DFT results

According to DFT-r2SCAN, La2Pt4GeSb3 in P-4m2 has a Fermi-level density of states of 0.42 per eV per atom.
According to r2SCAN+rVV10, La3As2Se in P-3m1 has a Fermi-level density of states of 0.30 per eV per atom.
According to DFT-r2SCAN, W2PdPt8 in C2/m has a Fermi-level density of states of 0.80 per eV per atom.
According to DFT-r2SCAN, Pd6Zn5Sb in Cmmm has a Fermi-level density of states of 0.36 per eV per atom.
According to DFT-r2SCAN, Ni2Pt4Cu5 in P2/m has a Fermi-level density of states of 0.63 per eV per atom.
At the DFT-r2SCAN level, Y3Mg3Au2Zn in P-62m shows a Fermi-level density of states of 0.68 per eV per atom.
According to DFT-r2SCAN, Sc2MgGa2 in P4/mbm has a Fermi-level density of states of 0.63 per eV per atom.
At the r2SCAN+U level, NaCl-type CeO shows a Fermi-level density of states of 0.47 per eV per atom.
According to DFT-r2SCAN, ZrNi6Ge6 in P6/mmm has a Fermi-level density of states of 0.70 per eV per atom.
According to DFT-r2SCAN, CaY4Cu5 in P4/mmm has a Fermi-level density of states of 0.58 per eV per atom.
At the DFT-r2SCAN level, Sr8Ca2Ag in Immm shows a Fermi-level density of states of 0.72 per eV per atom.
According to DFT-r2SCAN, Cu2TaGe in P4/mmm has a Fermi-level density of states of 0.33 per eV per atom.
According to DFT-r2SCAN, BaPt2In2 in I4/mmm has a Fermi-level density of states of 0.38 per eV per atom.
At the DFT-r2SCAN level, LaRh2Si in Cmcm shows a Fermi-level density of states of 0.40 per eV per atom.
According to DFT-r2SCAN, ZrCoAl in P-62m has a Fermi-level density of states of 0.58 per eV per atom.
According to DFT-r2SCAN, Ni4Rh2Pt3 in C2/m has a Fermi-level density of states of 0.95 per eV per atom.
According to DFT-r2SCAN, LiTlTeS3 in Cmcm has a Fermi-level density of states of 0.085 per eV per atom.
According to DFT-r2SCAN, Ta3B4 in Immm has a Fermi-level density of states of 0.24 per eV per atom.
According to DFT-r2SCAN, FeRh4Ga5 in P4/mmm has a Fermi-level density of states of 0.28 per eV per atom.
According to DFT-r2SCAN, PdAuSi in F-43m has a Fermi-level density of states of 0.42 per eV per atom.
At the r2SCAN+U level, YAg2CuF8 in P-1 shows a Fermi-level density of states of 0.32 per eV per atom.
At the DFT-r2SCAN level, Y2MgPd5Zn2 in P4/mbm shows a Fermi-level density of states of 0.44 per eV per atom.
According to r2SCAN+rVV10, SrZn2Bi2 in P-3m1 has a Fermi-level density of states of 0.052 per eV per atom.
According to DFT-r2SCAN, Pd6Cu2Zn in C2/m has a Fermi-level density of states of 0.69 per eV per atom.
According to DFT-r2SCAN, U2Ti in P6/mmm has a Fermi-level density of states of 1.39 per eV per atom.
At the DFT-r2SCAN level, Mn3Co8Si5 in Pm-3m shows a Fermi-level density of states of 0.19 per eV per atom.
According to DFT-r2SCAN, CaHfRh4Si4 in P4/mmm has a Fermi-level density of states of 0.21 per eV per atom.
At the DFT-r2SCAN level, LuFe6Sn6 in P6/mmm shows a Fermi-level density of states of 0.42 per eV per atom.
According to DFT-r2SCAN, L12 CrPd3 has a Fermi-level density of states of 1.35 per eV per atom.
At the DFT-r2SCAN level, BaIrSi2 in C2221 shows a Fermi-level density of states of 0.38 per eV per atom.
At the DFT-r2SCAN level, GdCo5P3 in Pnma shows a Fermi-level density of states of 0.38 per eV per atom.
At the DFT-r2SCAN level, Ca4AgIn in P21/m shows a Fermi-level density of states of 0.67 per eV per atom.